Computed values

When the (100) surface of MgZn5O6 (C2/m) (12.8 Å film) is calculated with EV93, the electron affinity χ is 3.16 eV.
When a 2D form of rhombohedral InSbO3 (R-3) (2 layers thick) is calculated with r2SCAN, the electron affinity χ is 2.18 eV.
We ran MVS on the (11-20) face of rhombohedral LaTlSeTe (R3m) (11.2 Å slab) and found that its electron affinity χ is 2.91 eV.
When the (001) face of orthorhombic Pb2CdS3 (Immm) (12.1 Å slab) is calculated with MGGAC, the electron affinity χ is 3.17 eV.
When a sheet of PbGe2Br6 (C2/m) (2 layers) is calculated with HSE06, the electron affinity χ is 3.99 eV.
When the (100) face of tetragonal Cu2InAlSe4 (I-42m) (14.2 Å slab) is calculated with vdW-DF-cx, the electron affinity χ is 4.26 eV.
We ran HISS on the (110) face of monoclinic AgAsO3 (C2/m) (12.2 Å slab) and found that its electron affinity χ is 4.68 eV.
We ran N12-SX on the (100) face of tetragonal CsPbCl2Br (P4/mbm) (7.7 Å slab) and found that its electron affinity χ is 2.67 eV.
In experiments on ZrO2 (phase not stated), the electron affinity is 2.5 eV. When the (010) face of orthorhombic-I zirconium oxide (Pbca) (15.1 Å slab) is calculated with r2SCAN, the electron affinity χ is 3.37 eV.
We ran r2SCAN on the (001) face of monoclinic TiMnO4 (P2/c) (9.7 Å slab) (remark: not the ground state) and found that its electron affinity χ is 5.84 eV.
We ran PBEsol on the (010) surface of InAl3As3Sb (Cm) (6.3 Å film) and found that its electron affinity χ is 4.96 eV.
We ran r2SCAN on the (100) face of inverse trirutile Cr2WO6 (P42/mnm) (6.8 Å slab) (remark: not the ground state) and found that its electron affinity χ is 5.68 eV.
When the (010) face of monoclinic Ba2CaUO6 (P21/c) (6.1 Å slab) is calculated with LDA, the electron affinity χ is 3.48 eV.
We ran PBEsol on the (100) surface of SrCaHgP2 (Cmc21) (8.5 Å film) and found that its electron affinity χ is 3.22 eV.
When the (100) face of orthorhombic RbNa2H3 (Immm) (7.6 Å slab) is calculated with r2SCAN, the electron affinity χ is 0.73 eV.
We ran r2SCAN on the (110) surface of Ca4PbTe5 (I4/mmm) (9.5 Å film) and found that its electron affinity χ is 3.11 eV.
We ran PBEsol on the (100) face of tetragonal La2NBi (P4/nmm) (9.5 Å slab) and found that its electron affinity χ is 2.49 eV.
We ran vdW-DF3-opt2 on the (100) face of orthorhombic La2OSe2 (Cmc21) (8.3 Å slab) and found that its electron affinity χ is 2.84 eV.
We ran r2SCAN+SOC on the (100) face of tetragonal SrTe2 (I4/mcm) (6.9 Å slab) and found that its electron affinity χ is 3.78 eV.
When the (110) surface of SrLaAuGe (F-43m) (5.3 Å film) is calculated with HSE06, the electron affinity χ is 2.45 eV.
We ran r2SCAN on the (001) face of orthorhombic Gd2S3 (gadolinium(III) sulfide) (Pnma) (7.5 Å slab) and found that its electron affinity χ is 5.10 eV.
When the (010) face of monoclinic CuZnGaSe3 (Cm) (5.9 Å slab) is calculated with r2SCAN+rVV10, the electron affinity χ is 4.01 eV.
When a 2D form of hexagonal Ga2TeSe (P63mc) (3 layers thick) is calculated with rev-vdW-DF2 (remark: doubtful), the electron affinity χ is 5.13 eV.
We ran r2SCAN on a (001) slab of RhAsTe (slab thickness of about 12 Å) and found that its electron affinity χ is 4.67 eV.
When the (001) face of orthorhombic CaCuO2 (Cmcm) (3.8 Å slab) is calculated with r2SCAN, the electron affinity χ is 4.15 eV.
We ran PBEsol on the (11-20) surface of Ga3BN2P2 (P3m1) (5.0 Å film) and found that its electron affinity χ is 4.41 eV.
We ran LAK on the (110) face of zinc-blende beryllium polonide (8.2 Å slab) and found that its electron affinity χ is 2.92 eV.
When a neutral Se-site vacancy in a sheet of Hf2SnSe6 (36 atoms per supercell) is calculated with HSEsol, the electron affinity χ is 5.27 eV.
We ran r2SCAN+rVV10 on the (11-20) surface of PbAl2ZrO6 (P-3m1) (3.4 Å film) and found that its electron affinity χ is 2.37 eV.
When the (100) surface of Cu2SiS3 (Cmc21) (5.4 Å film) is calculated with r2SCAN, the electron affinity χ is 3.58 eV.
We ran GAM on Te replacing Se in a sheet of Ni2SeS3 (1-in-6 replacement) (remark: doubtful) and found that its electron affinity χ is 5.00 eV.
We ran TASK on the (111) face of cubic Mg2RuH6 (Fm-3m) (11.4 Å slab) and found that its electron affinity χ is 1.26 eV.